DFT results

| Formula | Space group | Method | Electronic permittivity | Refractive index | Birefringence | Reflectance below the gap | Electronic polarisability [Å³ per formula unit] |
|---|---|---|---|---|---|---|---|
| CaB₆O₁₀ | P2₁/c | hybrid DFT (HSE06) | 2.50 | 1.58 | 0.047 | 0.051 | 13.8 |